DFT results

[r²SCAN] Mo3CrGa2C2 in P3m1: Curie temperature = 396 K, mean field temperature = 847 K, Curie Weiss temperature = 847 K, spin wave stiffness = 202 meV Å², exchange stiffness = 1.9 pJ/m
[r²SCAN] MnCo2NiGa4 in R-3m: Curie temperature = 386 K, magnon bandwidth = 552 meV, spin wave stiffness = 298 meV Å², exchange stiffness = 6.8 pJ/m
[r²SCAN] Ba2CaFeO6 in Fm-3m: Curie temperature = 151 K, mean field temperature = 173 K, Curie Weiss temperature = 173 K, magnon bandwidth = 27 meV, spin wave stiffness = 200 meV Å², exchange stiffness = 2.3 pJ/m
[r²SCAN] RhPt2Ag in R-3m: Curie temperature = 246 K, mean field temperature = 481 K, magnon bandwidth = 653 meV
[r²SCAN] LiV3Cl8 in R-3m: Curie temperature = 21 K, mean field temperature = 29 K, Curie Weiss temperature = 29 K, magnon bandwidth = 9.0 meV, spin wave stiffness = 20 meV Å², exchange stiffness = 0.25 pJ/m
[r²SCAN] Ba3Y2ReO9 in P-3m1: Curie temperature = 69 K, mean field temperature = 127 K, Curie Weiss temperature = 127 K, magnon bandwidth = 106 meV
[r²SCAN] ZnIrCl6 in C2: Curie temperature = 140 K, spin wave stiffness = 444 meV Å², exchange stiffness = 0.99 pJ/m
[r²SCAN] CaMn3Ga4O12 in Im-3: Curie temperature = 106 K, mean field temperature = 145 K, Curie Weiss temperature = 145 K, magnon bandwidth = 42 meV, spin wave stiffness = 65 meV Å², exchange stiffness = 1.4 pJ/m